DFT results

formula	space group	system	functional	remark	result	measured
AuGaBr<sub>4</sub>	C2/m	-	PBE+D3(BJ)	without LO-TO splitting	highest zone-center phonon 316 cm-1	-
double perovskite MgPb<sub>2</sub>TeO<sub>6</sub>	Fm-3m	(001) in-plane biaxial strain of +0.75%	PET-OMAD-S (machine-learned potential)	-	energy relative to the unstrained cell 1.060 meV/atom; mean in-plane stress, positive in tension 1.701 GPa	-
CdMn<sub>6</sub>CrO<sub>12</sub>	R-3	-	PBE+U	-	largest spin moment on one atom 3.990 μB	-
NbWTi2O8	Pm	-	r²SCAN	-	lattice constant a 4.765 Å; lattice constant b 2.898 Å; lattice constant c 9.522 Å; density 6.319 g/cm³; mean distance to the nearest neighbour 1.950 Å; β of the conventional cell 90.13 °	-
YInAl2N4	Pmmm	at 5 GPa	HSE06@PBE	-	theoretical band gap 2.25 eV	-
L10 FePt	-	-	GGA-PBE	-	lowest optical phonon at the zone centre (negative if imaginary) 156.2 cm⁻¹	-
Ca<sub>2</sub>Si<sub>2</sub>Se<sub>3</sub>Te<sub>3</sub>	Cm	-	GGA-PBE	-	density of states within about 0.2 eV of the Fermi level 0.287 states/eV per atom	-
Pb<sub>2</sub>ZrTiO<sub>6</sub>	Pmm2	-	r²SCAN	doubtful	electron effective mass 1.16 m_e	-
LiNbO3	R3m	-	HSE	-	theoretical band gap 4.20 eV	LiNbO3 (R3c): optical gap 3.72 eV (single crystal, undoped)
Sr3ZrTi2O9	P-3m1	-0.75% biaxial strain in the (11-20) plane	GGA-PBEsol	-	hole mass (harmonic mean over directions) 1.193 m_e; energy relative to the unstrained cell 1.683 meV/atom; mean in-plane stress, positive in tension -2.632 GPa	-
KSn<sub>2</sub>Cl<sub>5</sub>	I4/mcm	under 2 GPa pressure	PET-OMAD-S (machine-learned potential)	-	volume 24.1 Å³/atom	-
GeSnBr2I2	R3m	-2.4% uniaxial strain along [1-100]	rev-vdW-DF2	-	mean transverse strain 0.725 %	-